Task: estimate the r²SCAN result for a Zn atom (bonded to 4 O; 3.61 Å from the defect) at an O vacancy (charge +2; the missing O was bonded to 1 In and 2 Ga; nearest metals Ga at 1.9 Å, Ga at 2.2 Å, In at 2.3 Å, Zn at 2.8 Å and Zn at 2.9 Å) in amorphous form of InGaZnO4 (remark: such values missed their lab check; a learned potential made the glass).
Answer: ⁶⁷Zn C_Q 23.4 MHz and asymmetry parameter η of the electric field gradient tensor 0.61

Task: estimate the r²SCAN with HSE06 band edges result for Zr on Al's site in InAl7N8 (Cm) (an ordered alloy, on the 4b site with 4 N neighbours at a mean 1.90 Å, with chemical potentials relative to the elements of -3.96 eV for Zr and -3.06 eV for Al) (remark: not checked against measurements).
Answer: defect formation energy ΔHD,q (q = +1, EF = EV) -1.19 eV, defect formation energy ΔHD,q (q = -1, EF = EV) 8.01 eV and formation energy with the Fermi level at midgap 1.08 eV

Task: estimate the optB88-vdW//rev-vdW-DF2 result for CH2CCH on the (10-11) surface of ruthenium (remark: the same calculation in rev-vdW-DF2 missed its lab check).
Answer: formation energy (reference species: CH4(g), H2(g)) 2.09 eV

Q: What does HSE give for tantalum incorporated on the hafnium sublattice (Ta_Hf) in o-HfO2 (Pca21, No. 29) (spin state with total moment 1 μB for defect charge 0 and 2 μB for defect charge -1) (remark: from an extrapolated curve; such barriers missed their lab check, and real ones can be far lower)?
A: The ΔEb for electron capture, q = 0 (classical, from potential energy curves along the configuration coordinate) is 0.01 eV.

Task: estimate the GGA-PBEsol result for the band of the bend of OH bonded to Hf and Si (one mode per cell) at the reacting site after the step O-H* + HfCl4 → O-HfCl3* + HCl on (101)-oriented alpha-cristobalite SiO2 with 4.9 Q3 Si-OH surface sites per nm² (simulation cell of 1.6 nm²) (remark: not checked against measurements; the product may have lower forms; rough, from few k-points).
Answer: IR intensity per cell summed over both in-plane directions 120 km/mol

Task: estimate the r²SCAN on r²SCAN+rVV10 geometries result for reacted O2 (split into O (on N) and O (on Si)) on amorphous Si3N4 surface with 4.3 NH2 and 4.3 NH groups per nm² (adsorbate coverage of 0.86 per nm²) (remark: one small patch, and a learned potential made the glass; the surface is metastable, as it has a lower form; other products may be lower).
Answer: adsorbate-induced VL shift vs. the surface before adsorption 0.60 eV

Task: estimate the DD-PBE0 on HSE06 geometries result for Pt on Si's site next to interstitial C in diamond cubic Si (Fd-3m) (charge +1, spin 1/2, about Cs symmetry, nucleus: C with 3 Si at 1.81 to 1.84 Å, part of the defect and with the most spin).
Answer: carbon-13 contact hyperfine coupling 43.4 MHz, axial component b of the carbon-13 hyperfine tensor (A∥ = a + 2b) 44.0 MHz and spin-up minus spin-down electron count in the atom's Voronoi cell 0.498 electrons

Q: What does rev-vdW-DF2 give for Ru in place of one Mo atom in the top plane of the stepped Mo(321) surface?
A: The Ru height above the topmost atoms of the clean surface is -0.08 Å, the Ru displacement from the ideal lattice site is 0.09 Å, the shortest Ru–Mo distance is 2.50 Å, the Bader charge on Ru is -0.72 e and the maximum relaxation distance of any host atom is 0.05 Å.